DFT results

| crystal | case | functional | remark | result |
|---|---|---|---|---|
| hydroxylated wurtzite ZnO(0001) (5.6 bridging OH/nm²) | C atom (in C6H15InN; bonded to 2 H, C and In) of the adsorbed product of the step O-H* + InMe2(dmp) → O-InMe(dmp)* + CH4 (dmp = 3-dimethylaminopropyl), coverage 0.92 per nm² | PBEsol ΔSCF on r²SCAN+rVV10 geometries | its lab check passed, but had no case like this; the slab has an unscreened polarization field; the slab's own field lowers the top's lines by roughly 0.2 eV against the substrate's; the product may have lower forms | C 1s binding energy (referenced to the vacuum level of the adsorbate-free surface, calibrated to one measured line) 287.30 eV |
| cubic Y₂O₃ | defect pair of substitutional hafnium on the yttrium site and substitutional calcium on the yttrium site, charge -1, spin 1/2, on the Y site with 6 O at a mean 2.28 Å and the Y site with 6 O at a mean 2.28 Å, about C1 symmetry, nucleus: Hf with 6 O at 2.06 to 2.20 Å, part of the defect, 3.53 Å from the atom with the most spin | HSE06 | hardly checked against measurements for such a metal; the isotropic part lacks core polarization | principal component of A(¹⁷⁷Hf) with the smallest absolute value 9.80 MHz; principal component of A(¹⁷⁷Hf) with the second-largest magnitude 10.0 MHz; largest-magnitude principal value of the ¹⁷⁷Hf hyperfine tensor 10.3 MHz |
| amorphous In-Ga-Zn oxide (In:Ga:Zn = 3:2:1) | In atom (neighbours O at 2.05, 2.06, 2.15, 2.18 and 2.28 Å; nearest metal Ga at 2.86 Å; 2.43 Å from the defect) at an O vacancy (charge +2; the missing O was bonded to 4 In; nearest metals In at 2.3 Å, In at 2.4 Å, In at 2.6 Å, In at 2.7 Å and Ga at 3.3 Å) | HSE06 ΔSCF on r²SCAN geometries | not checked against measurements; a learned potential made the glass; the structure isn't a minimum in HSE06; without the cell's charged background, about 0.2 eV higher per unit of positive charge | In 3d core-level shift (CLS) from the mean In binding energy in the pristine film 0.59 eV |
| 4H-SiC | defect pair of fluorine in an interstitial position and substitutional magnesium on the silicon site, 4H polytype, charge +1, spin 1, on the quasi-cubic site of Si, about Cs symmetry | PBEsol on HSE06 geometries | such values missed their lab check; not corrected for spin contamination | electron spin dipole-dipole part of the fine-structure parameter D 1212 MHz; absolute value of the rhombic ZFS parameter E (spin-spin part) 247 MHz |